DFT results

Crystal, Symmetry, Method, Remark, Result
ordered Ba0.5Ca2.5SrTa2O9, P-6, HSE06, doubtful: it includes the strain energy of another functional's geometry, ΔE_mix vs. P63/m Ba3SrTa2O9 and P63/m Ca3SrTa2O9 -2.038 meV/atom
AlZnTi6, Pm-3, HSEsol, without LO-TO splitting, maximum zone-center phonon frequency (no LO-TO splitting) 353 cm^-1